Calculated properties

[r²SCAN+rVV10] pristine Ru(0001), reaction Hf(NMe2)4 → C8H23HfN4* + H* (by C-H scission; Hf(NMe2)4 = tetrakis(dimethylamido)hafnium) at a full inhibitor layer of phenol (bound by phenol → C6H5O* + ½ H2; 2.5 per nm²), less one molecule per cell,, 1.57 nm² surface unit cell (remark: an unconfirmed saddle): Bader partial charge on the reacting Ru atom in the transition-state structure = 0.05 e, Bader partial charge on the reacting C atom in the transition-state structure = 0.34 e, Bader partial charge on the reacting H atom in the transition-state structure = -0.12 e